{"compound": "Cu3AuSn6", "space_group": "R-3m", "method": "DFT-HSE06", "cell volume per atom [Å³ per atom]": 22}